Computed values

Zr$_2$S$_3$Se (space group P3m1, No. 156) | PBE+D3(BJ) | cell parameter a 3.571 angstrom | cell length c 12.09 angstrom
VCrAs₂ (space group Pmc2₁), (010) face, 18.5 Å thick film | r2SCAN | mean NN distance 2.377 angstrom | film thickness t from the outermost nuclear positions 16.66 angstrom | shortest interatomic distance 2.294 angstrom
W$_3$MoS$_4$Te$_4$ (space group P3m1, No. 156), neutral interstitial Mo (Mo$_{i}$), 36-atom cell | PBE | cell spin magnetic moment 0.000 μ_B | largest on-site spin moment 0.000 μ_B
Fe5Co3 (space group Im-3m), Mn substituting for Co, 1 in 12 | PBEsol | spin polarisation near the Fermi level -13.16 % | cell spin magnetic moment 72.38 μ_B | largest on-site spin moment 2.696 μ_B